First-principles data

## Se-substituted tetragonal HfO2 (P42/nmc) with Se on 1.56% of the anion sites, Hf32O63Se supercell, zero stress
HSE06 on r²SCAN+rVV10 geometries results
remark: the same calculation in r2SCAN+rVV10 missed its lab check; the tetragonal cell is distorted, and is tetragonal only on average
relative energy (polar Pca2_1 phase = 0): 55.6 meV per formula unit